Relaxed structures from a DFT study of Al on Si's site next to O on N's site in Si2N2O (Cmc21)

They can include metastable forms and reference structures, such as a clean host or a free molecule. Learned potentials proposed many of the starting structures, and made any amorphous part.

A periodic cell (AlN63O33Si63, charge +1, net moment 1 μB), relaxed in HSEsol:
160
Lattice="-4.4282 -8.2274 -9.672 4.4282 8.2274 -9.672 13.2845 2.7425 0" pbc="T T T"
N 1.934 -0.673 -17.671
N 6.365 2.057 -17.677
N 11.342 2.065 -17.672
O 8.853 1.135 -17.187
O 13.274 3.888 -17.153
Si 1.558 0.83 -16.916
Si 7.289 0.821 -16.931
Si 10.415 0.818 -16.948
Si 11.705 3.577 -16.932
N 2.465 -2.064 -15.259
N 6.933 0.679 -15.26
N 10.787 0.67 -15.273
N 2.497 3.421 -15.255
N 6.352 3.426 -15.26
N 11.326 3.426 -15.255
N 1.93 0.683 -15.248
O 4.44 1.577 -14.804
O 8.834 4.339 -14.837
O 8.863 -1.153 -14.729
O -0.013 -1.148 -14.643
Si 11.703 1.915 -14.567
Si 1.578 -0.816 -14.484
Si 7.294 -0.824 -14.504
Si 10.429 -0.841 -14.518
Si 2.886 1.916 -14.513
Si 5.994 1.917 -14.522
Si 7.282 4.667 -14.524
Si 10.382 4.684 -14.532
N 11.281 2.038 -12.854
N 6.358 2.072 -12.851
N 10.671 4.839 -12.871
N 2.492 -3.424 -12.838
N 6.365 -3.422 -12.835
N 1.984 -0.672 -12.835
N 6.916 -0.676 -12.84
N 10.814 -0.688 -12.839
N 2.591 2.066 -12.837
N 6.958 4.812 -12.845
N 15.23 7.542 -12.833
O 0.008 -4.341 -12.332
O 4.435 -1.604 -12.304
O 8.847 1.155 -12.349
O 4.458 3.949 -12.325
O 13.404 3.94 -12.293
O 8.828 6.731 -12.268
Si -1.546 -4.683 -12.082
Si 1.578 -4.668 -12.088
Si 2.869 -1.926 -12.081
Si 6 -1.92 -12.082
Si 1.655 0.844 -12.084
Si 7.262 0.831 -12.097
Si 10.37 0.76 -12.069
Si 2.901 3.581 -12.087
Si 6.013 3.585 -12.097
Al 11.775 3.687 -12.076
Si 7.275 6.327 -12.085
Si 10.379 6.331 -12.104
N -1.932 -4.802 -10.418
N 1.946 -4.822 -10.422
N 6.909 -4.808 -10.418
N 2.45 -2.078 -10.423
N 6.386 -2.065 -10.421
N 2.014 0.674 -10.417
N 6.93 0.684 -10.428
N 10.799 0.695 -10.418
N 2.515 3.422 -10.422
N 6.39 3.419 -10.432
N 10.834 6.116 -10.44
N 6.907 6.161 -10.417
N 11.335 8.882 -10.425
N 15.222 8.903 -10.416
O 11.284 3.408 -10.32
O -0.019 -1.012 -9.964
O -0.004 -6.635 -9.913
O 4.422 -3.866 -9.927
O 8.868 -1.121 -9.928
O 4.457 1.609 -9.904
O 8.858 4.316 -9.922
O 4.424 7.085 -9.91
O 13.296 7.063 -9.914
Si -1.567 -6.318 -9.664
Si 1.565 -6.324 -9.672
Si 2.854 -3.574 -9.669
Si 5.99 -3.565 -9.674
Si 1.582 -0.805 -9.679
Si 7.295 -0.82 -9.675
Si 10.429 -0.837 -9.654
Si 2.895 1.924 -9.662
Si 6.017 1.925 -9.669
Si 7.279 4.662 -9.67
Si 5.987 7.404 -9.665
Si 11.734 7.388 -9.673
Si 14.864 7.392 -9.676
Si 16.143 10.144 -9.67
Si 11.716 1.891 -9.62
Si 10.378 4.698 -9.621
N -1.951 -6.16 -8.002
N 2.487 -3.425 -8.004
N 6.355 -3.416 -8.007
N 1.913 -0.685 -8.005
N 6.92 -0.672 -8.013
N 10.807 -0.671 -7.999
N 2.498 2.061 -7.999
N 6.386 2.072 -8.005
N 11.341 2.068 -7.985
N 6.924 4.808 -8.003
N 10.795 4.805 -7.988
N 11.344 7.539 -8.009
N 15.23 7.541 -8.006
O -0.001 -4.342 -7.515
O 4.417 -1.583 -7.513
O 8.86 1.145 -7.505
O 4.437 3.889 -7.499
O 13.281 3.897 -7.503
O 8.854 6.625 -7.492
Si 1.563 -4.663 -7.258
Si 2.854 -1.916 -7.258
Si 5.983 -1.904 -7.269
Si 1.567 0.827 -7.254
Si 7.293 0.827 -7.252
Si 2.874 3.565 -7.254
Si -1.56 -4.663 -7.247
Si 10.413 0.819 -7.23
Si 6.002 3.569 -7.25
Si 11.725 3.574 -7.223
Si 7.282 6.315 -7.249
Si 10.419 6.322 -7.236
N 2.478 -2.055 -5.592
N 6.362 -2.053 -5.607
N 1.932 0.682 -5.587
N 6.925 0.679 -5.588
N 10.788 0.675 -5.573
N 2.504 3.419 -5.584
N 6.367 3.419 -5.583
N 11.337 3.42 -5.573
N 10.802 6.164 -5.579
O 8.858 -1.155 -5.076
O -0.012 -1.141 -5.095
O 4.432 1.589 -5.078
O 8.851 4.358 -5.087
Si 1.552 -0.823 -4.839
Si 7.291 -0.83 -4.84
Si 10.422 -0.836 -4.824
Si 2.868 1.907 -4.835
Si 5.999 1.912 -4.835
Si 11.712 1.913 -4.822
Si 7.283 4.661 -4.834
Si 10.415 4.662 -4.825
N 1.908 -0.681 -3.169
N 6.911 -0.684 -3.174
N 2.489 2.057 -3.167
N 6.371 2.057 -3.168
N 11.345 2.061 -3.159
O 8.857 1.133 -2.657
O 13.277 3.902 -2.655
Si 1.554 0.824 -2.415
Si 7.291 0.817 -2.419
Si 10.423 0.819 -2.411
Si 11.714 3.567 -2.411
N 1.934 0.68 -0.749

A periodic cell (AlN63O33Si63), relaxed in HSEsol:
160
Lattice="-4.4282 -8.2274 -9.672 4.4282 8.2274 -9.672 13.2845 2.7425 0" pbc="T T T"
N 1.94 -0.673 -17.673
N 6.374 2.059 -17.678
N 11.343 2.065 -17.671
O 8.863 1.132 -17.182
O 13.277 3.887 -17.158
Si 1.559 0.83 -16.917
Si 7.3 0.822 -16.929
Si 10.43 0.818 -16.925
Si 11.709 3.568 -16.909
N 2.486 -2.057 -15.256
N 1.948 0.688 -15.255
N 6.933 0.678 -15.261
N 10.799 0.662 -15.263
N 2.501 3.424 -15.258
N 6.358 3.426 -15.259
N 11.33 3.42 -15.245
O 8.854 -1.162 -14.757
O -0.001 -1.128 -14.778
O 4.448 1.586 -14.797
O 8.838 4.349 -14.845
Si 1.559 -0.813 -14.504
Si 7.294 -0.827 -14.506
Si 10.421 -0.838 -14.508
Si 2.891 1.918 -14.513
Si 6.004 1.917 -14.516
Si 11.711 1.907 -14.494
Si 7.291 4.666 -14.523
Si 10.392 4.671 -14.515
N 10.669 4.849 -12.862
N 2.477 -3.417 -12.841
N 6.359 -3.42 -12.837
N 1.942 -0.664 -12.842
N 6.906 -0.679 -12.844
N 10.77 -0.718 -12.834
N 11.365 1.996 -12.843
N 2.59 2.065 -12.839
N 6.372 2.067 -12.847
N 6.963 4.812 -12.844
N 15.239 7.546 -12.837
O -0.005 -4.349 -12.331
O 4.418 -1.601 -12.313
O 8.857 1.128 -12.331
O 4.464 3.941 -12.323
O 13.384 4.021 -12.256
O 8.834 6.742 -12.263
Si -1.571 -4.676 -12.091
Si 1.563 -4.661 -12.09
Si 2.845 -1.911 -12.09
Si 5.986 -1.915 -12.085
Si 7.291 0.824 -12.094
Si 10.431 0.808 -12.113
Si 1.618 0.86 -12.086
Si 2.904 3.578 -12.09
Si 6.023 3.579 -12.097
Al 11.754 3.613 -12.133
Si 7.285 6.327 -12.084
Si 10.391 6.327 -12.108
N -1.938 -4.805 -10.42
N 1.94 -4.816 -10.424
N 6.905 -4.807 -10.42
N 2.446 -2.073 -10.427
N 6.371 -2.064 -10.422
N 2.014 0.674 -10.423
N 6.926 0.678 -10.426
N 10.788 0.691 -10.421
N 2.515 3.424 -10.424
N 6.396 3.418 -10.431
N 10.83 6.131 -10.435
N 6.907 6.159 -10.417
N 11.34 8.891 -10.425
N 15.229 8.905 -10.419
O 11.282 3.406 -10.329
O -0.002 -6.634 -9.907
O 4.419 -3.868 -9.921
O 8.858 -1.145 -9.911
O -0.02 -1.01 -9.946
O 4.457 1.615 -9.903
O 8.863 4.322 -9.918
O 4.425 7.09 -9.91
O 13.298 7.076 -9.913
Si -1.569 -6.312 -9.669
Si 1.566 -6.319 -9.671
Si 2.85 -3.569 -9.673
Si 5.988 -3.566 -9.668
Si 1.577 -0.8 -9.68
Si 7.29 -0.826 -9.673
Si 10.421 -0.827 -9.67
Si 2.892 1.924 -9.666
Si 6.02 1.921 -9.671
Si 7.286 4.662 -9.67
Si 5.99 7.404 -9.665
Si 11.734 7.394 -9.675
Si 14.867 7.397 -9.673
Si 16.143 10.148 -9.664
Si 11.704 1.887 -9.64
Si 10.393 4.694 -9.639
N -1.95 -6.161 -8.005
N 2.482 -3.422 -8.007
N 6.363 -3.422 -8.004
N 1.922 -0.682 -8.007
N 6.912 -0.675 -8.01
N 10.805 -0.673 -8.006
N 2.497 2.062 -8.002
N 6.387 2.071 -8.005
N 11.338 2.068 -7.994
N 6.923 4.808 -8.003
N 10.803 4.806 -7.998
N 11.348 7.543 -8.009
N 15.235 7.543 -8.007
O 0 -4.347 -7.512
O 4.419 -1.592 -7.509
O 8.858 1.141 -7.503
O 4.435 3.883 -7.497
O 13.284 3.892 -7.497
O 8.858 6.621 -7.506
Si -1.564 -4.662 -7.254
Si 1.566 -4.664 -7.256
Si 2.855 -1.917 -7.258
Si 5.987 -1.914 -7.261
Si 1.57 0.827 -7.254
Si 7.291 0.823 -7.252
Si 6.001 3.568 -7.251
Si 10.416 0.818 -7.24
Si 2.869 3.566 -7.249
Si 11.725 3.57 -7.233
Si 7.287 6.315 -7.249
Si 10.423 6.32 -7.245
N 2.474 -2.058 -5.593
N 6.366 -2.056 -5.603
N 1.937 0.677 -5.588
N 6.925 0.68 -5.587
N 10.79 0.677 -5.579
N 2.493 3.412 -5.585
N 6.368 3.422 -5.585
N 11.335 3.422 -5.579
N 10.793 6.164 -5.584
O -0.012 -1.138 -5.095
O 8.86 -1.148 -5.074
O 4.433 1.591 -5.08
O 8.849 4.345 -5.078
Si 1.553 -0.826 -4.838
Si 7.29 -0.832 -4.837
Si 10.426 -0.834 -4.827
Si 2.867 1.908 -4.834
Si 5.999 1.915 -4.835
Si 11.71 1.916 -4.828
Si 7.282 4.666 -4.833
Si 10.413 4.663 -4.828
N 1.906 -0.688 -3.168
N 6.913 -0.672 -3.172
N 2.495 2.045 -3.167
N 6.373 2.066 -3.169
N 11.343 2.065 -3.164
O 8.86 1.138 -2.655
O 13.276 3.898 -2.654
Si 1.556 0.821 -2.416
Si 7.292 0.824 -2.42
Si 10.427 0.82 -2.412
Si 11.711 3.571 -2.412
N 1.938 0.677 -0.751
